Calculated properties

## bulk CuCl in F-43m, etch reaction CuCl(s) + 2 NH3(g) → CuCl(NH3)2(g)
RPBE//r2SCAN+rVV10 results
remark: only r2SCAN+rVV10 has a lab check's verdict
overall reaction energy per removed atom: -0.25 eV

## YF3(010), reaction Y* + 3 F* + HBr(g) → Y vacancy + YF2Br(g) + HF(g) at a top Y atom (originally bonded to 8 F), 1.66 nm² surface cell
rev-vdW-DF2//r2SCAN+rVV10 results
remark: r2SCAN+rVV10 missed its lab check on which materials etch
overall reaction energy per removed atom: 5.63 eV